| compound | system | theory | remark | thermodynamic threshold energy at 0 K [eV] |
|---|---|---|---|---|
| loss of Cl⁻ from TiCl2Br on gas-phase electron attachment to leave neutral TiClBr | - | PBE0-D3(BJ)//ωB97X-D3(BJ) | not checked against measurements | 0.92 |
| gas-phase dissociative ionization e⁻ + EtCOMe → CH3CH2CO⁺ + CH3 + 2 e⁻ | parent molecule: 2-butanone | r2SCAN-D4//ωB97X-D3(BJ) | - | 10.16 |
| loss of H⁻ from ZnHCl on gas-phase electron attachment to leave neutral ZnCl | - | PBE0-D3(BJ)//ωB97X-D3(BJ) | not checked against measurements | 2.66 |
| SeO⁻ formation by electron attachment to gas-phase SeOBr with loss of a neutral bromine atom | - | PBE0-D3(BJ)//ωB97X-D3(BJ) | not checked against measurements | 0.51 |
| gas-phase dissociative electron attachment e⁻ + Ta(OEt)5 → Ta(OEt)4⁻ + OEt | - | B2GP-PLYP-D3(BJ)//ωB97X-D3(BJ) | not checked against measurements; a structure keeps a stray imaginary mode | 3.92 |
| loss of F⁻ from FCO on gas-phase electron attachment to leave neutral CO | - | CCSD(T)//ωB97X-D3(BJ) | not checked against measurements | -1.94 |
| gas-phase dissociative ionization e⁻ + MgMeCl → MgMe + Cl⁺ + 2 e⁻ | - | r2SCAN-D4//ωB97X-D3(BJ) | not checked against measurements | 17.87 |
| gas-phase dissociative attachment (e + TiF(NH3) → NH3 + TiF⁻) | - | PBE0-D3(BJ)//ωB97X-D3(BJ) | not checked against measurements; a ground state's spin is unsure | 0.18 |